Computed values

Compound & Space group & Case & Theory & Remark & Interatomic distance of the most elongated Ti-Al neighbor pair at 17.5% applied shear strain [Å] & Interatomic distance of the most elongated Ti-Al neighbor pair at 21% applied shear strain [Å] & Interatomic distance of the most elongated Ti-Al neighbor pair at 22.8% applied shear strain [Å] & Interatomic distance of the most elongated Ti-Al neighbor pair at 24.5% applied shear strain [Å] \\
\hline
TiAl & P4/mmm & L10 structure, in shear on (111) along [1-10], other stresses relaxed & DFT-r2SCAN & run without spin, though a magnetic state lies lower at the highest stress & 3.076 & 3.134 & 3.165 & 3.196 \\